Calculated properties

NaLiCrO4 (Cmcm) was studied in PET-OMAD-S (machine-learned potential) (remark: doubtful: the cell and its end members may not have kept one structure), where its alloy formation enthalpy from the Cmcm parent compounds Na2CrO4 and Li2CrO4 equals -0.222 meV atom⁻¹.